Computed values

When Ge-site Bi impurity at the 90-degree Shockley partial dislocation in cubic Ge (Fd-3m) (Burgers vector 1/6⟨112⟩, line along ⟨110⟩, glide plane (111), core structure: glide set, with the double-period reconstruction, one defect per 16.1 Å of line) is calculated with HSE06 on r2SCAN geometries (remark: not checked against measurements; an electronic state is unsure), the most stable charge state (at the core, Fermi level at mid-gap) is 1 e, the most stable charge state (in the bulk, Fermi level at mid-gap) is 1 e and the transition level above the bulk valence band (+1/0, at the core) is 0.57 eV.

We ran HSE06 on r2SCAN geometries on interstitial Y in a-SiCN:H with 21 at.% H (Fermi level at the middle of the band gap) (remark: not checked against measurements; the glass is a bond-switching model; the guest binds to a flaw of the glass in some cells) and found that its most stable charge state is 1 e.

When interstitial Pd at the 90° Shockley partial in Si (Fd-3m) (Burgers vector 1/6⟨112⟩, line along ⟨110⟩, glide plane (111), core structure: glide set, with the single-period reconstruction, one defect per 15.4 Å of line) is calculated with HSE06 on r2SCAN geometries (remark: not checked against measurements), the most stable charge state (at the core, Fermi level at mid-gap) is 0.00 e and the most stable charge state (in the bulk, Fermi level at mid-gap) is 0.00 e.

We ran HSE06 on r2SCAN geometries on interstitial lithium at the 90° Shockley partial with an silicon core in cubic SiC (F-43m) (Burgers vector 1/6⟨112⟩, line along ⟨110⟩, glide plane (111), core structure: glide set, with the double-period reconstruction, one defect per 12.3 Å of line) (remark: not checked against measurements) and found that its most stable charge state (at the core, Fermi level at mid-gap) is 1 e and its most stable charge state (in the bulk, Fermi level at mid-gap) is 1 e.

When C-site Co impurity at the 90-degree Shockley partial dislocation in cubic C (Fd-3m) (Burgers vector 1/6⟨112⟩, line along ⟨110⟩, glide plane (111), core structure: glide set, with the double-period reconstruction, one defect per 10.1 Å of line) is calculated with HSE06 on r2SCAN geometries (remark: not checked against measurements), the most stable charge state (at the core, Fermi level at mid-gap) is 0.00 e, the most stable charge state (in the bulk, Fermi level at mid-gap) is 0.00 e, the transition level above the bulk valence band (+1/0, at the core) is 0.81 eV, the transition level above the bulk valence band (0/-1, at the core) is 2.81 eV, the transition level above the bulk valence band (-1/-2, at the core) is 3.05 eV and the transition level above the bulk valence band (+1/0, in the bulk) is 1.86 eV.

When an extra Ir atom in amorphous sp²-bonded BN (Fermi level at mid-gap) is calculated with r2SCAN+rVV10 on r2SCAN geometries (remark: not checked against measurements; the glass is a bond-switching model; no lower charge was tried), the most stable charge state is -1 e.

We ran r2SCAN+rVV10 on r2SCAN geometries on Mg_i in amorphous ZrSiO$_{4}$ (Fermi level at the middle of the band gap) (remark: not checked against measurements; a learned potential made the glass) and found that its most stable charge state is 2 e.

We ran PBEsol on r2SCAN geometries on Zn_i in amorphous SrTiO$_{3}$ (Fermi level at the middle of the band gap) (remark: not checked against measurements; a learned potential made the glass) and found that its most stable charge state is 2 e.

We ran r2SCAN+rVV10 on r2SCAN geometries on Ni_i in amorphous La$_{2}$O$_{3}$ (Fermi level at the middle of the band gap) (remark: not checked against measurements; a learned potential made the glass) and found that its most stable charge state is 1 e.

When an added iridium atom in amorphous SiO$_{2}$ with OH/Si = 1/6 (Fermi level at the middle of the band gap) is calculated with r2SCAN meta-GGA (remark: not checked against measurements; the glass is a bond-switching model), the most stable charge state is 0.00 e.

We ran PBEsol on r2SCAN geometries on Ca_i in amorphous HfO$_{2}$ (Fermi level at the middle of the band gap) (remark: not checked against measurements; a learned potential made the glass; this method may prefer other sites) and found that its most stable charge state is 2 e.

When amorphous silicon oxycarbide with 9% C and without H, containing one interstitial Co atom (Fermi level at the middle of the band gap) is calculated with PBEsol on r2SCAN geometries (remark: not checked against measurements; the glass is a bond-switching model; an electronic state is unsure; this method may prefer other sites), the most stable charge state is 0.00 e.